[HSE06] BaZn(BO3)F (11-20) surface [P-6], O-terminated, with BaZnBF beneath, from the bulk band edges: E_vac − E_CBM = 2.05 eV
[HSE06] tetragonal In2S3 (001) surface, terminated by 2 S, with 2 In, 2 S and In beneath, from the bulk band edges: E_vac − E_CBM = 4.82 eV
[r²SCAN+U] tetragonal Sr2NiWO6 (001) surface, NiWO4-terminated, with Sr2O2 beneath, from the bulk band edges: E_vac − E_CBM = 2.88 eV
[HSE06] ZnIn3AsTe4 (2-10) surface [P1], Te-terminated, with ZnIn3AsTe3 beneath, from the bulk band edges: E_vac − E_CBM = 4.21 eV
[r²SCAN] Cu3VTe3Se [R3m], (0001) surface, ending in V over 3 Te, from the bulk band edges: E_vac − E_CBM = 3.61 eV
[HSE06] ordered ZnTe0.2Se0.8 (11-20) surface [R3m], Zn5TeSe4-terminated, with Zn5TeSe4 beneath, from the bulk band edges: E_vac − E_CBM = 3.93 eV
[HSE06] K3CaHP2O8 (001) surface [C2/m], terminated by half a plane of KH, with O beneath, from the bulk band edges: E_vac − E_CBM = -0.56 eV
[HSE06] RbNdW2O8 (001) surface [C2/c], O-terminated, with O and O beneath, from the bulk band edges (remark: 4f levels left out): E_vac − E_CBM = 2.93 eV
[HSE06] PtSnSe4 [C2/m], (100) surface, ending in Se over Se and PtSn, from the bulk band edges: E_vac − E_CBM = 4.55 eV
[r²SCAN] ordered CdSiAs0.5P1.5 (100) surface [C2], terminated by half a plane of AsP, with CdSi beneath, from the bulk band edges: E_vac − E_CBM = 4.14 eV
[HSE06] Ag2CdGeS4 (101) surface [I-42m], terminated by half a plane of Cd, with S beneath, from the bulk band edges: E_vac − E_CBM = 4.49 eV
[r²SCAN] CaZrTeO6 (11-24) surface [P-31c], O-terminated, with O and CaZrTeO2 beneath, from the bulk band edges: E_vac − E_CBM = 3.40 eV
[HSE06] ordered ZnSn0.5Si0.5As2 (110) surface [I-4], As-terminated, with ZnSi beneath, from the bulk band edges: E_vac − E_CBM = 4.09 eV
[r²SCAN] Zn3(BO3)2 [P-1], (100) surface, ending in half a plane of Zn2O4 over Zn, from the bulk band edges: E_vac − E_CBM = 3.92 eV
[r²SCAN] SrMg2P2 (10-11) surface [P-3m1], Mg-terminated, with P beneath, from the bulk band edges: E_vac − E_CBM = 2.09 eV
[HSE06] AlVO4 [P-1], (001) surface, ending in 3 O over Al, from the bulk band edges: E_vac − E_CBM = 4.12 eV
[HSE06] piemontite (Ca2MnAl2Si3O12(OH)), (001) surface plane, terminated by Ca (out of CaO), with 2 O, 2 O (out of O2H), SiO, Si, Mn, O, CaO, O, O, Si, 2 O, 2 Al, 2 O, Si, O, O, CaO, O, Mn, Si, SiO, O2H, 2 O, O, CaO and 2 Al beneath, from the bulk band edges: E_vac − E_CBM = 3.25 eV
[HSE06] BaCu2GeS4 [P3121], (10-10) surface, ending in S over Ge, from the bulk band edges: E_vac − E_CBM = 2.97 eV
[r²SCAN+rVV10] Te-I (11-20) surface, Te-terminated, with 2 Te beneath, from the bulk band edges: E_vac − E_CBM = 4.54 eV [experiment: Te (P3121): electron affinity = 4.6 eV]
[HSE06] rhombohedral K2Sn2O3 (0001) surface [R-3m], terminated by half a plane of K, with Sn beneath, from the bulk band edges: E_vac − E_CBM = 1.02 eV
[r²SCAN+rVV10] CsBi2Br7 (010) surface [P-1], Br-terminated, with Br and Cs beneath, from the bulk band edges: E_vac − E_CBM = 3.68 eV
[HSE06] ullmannite-type BiIrSe (100) surface, BiSe-terminated, with Ir beneath, from the bulk band edges: E_vac − E_CBM = 4.04 eV
[HSE06] HgWO4 (110) surface [C2/c], terminated by half a plane of Hg, with O beneath, from the bulk band edges: E_vac − E_CBM = 4.22 eV
[r²SCAN] NaY(BH4)4 (110) surface [C222_1], Na-terminated, with 3 H beneath, from the bulk band edges: E_vac − E_CBM = 1.70 eV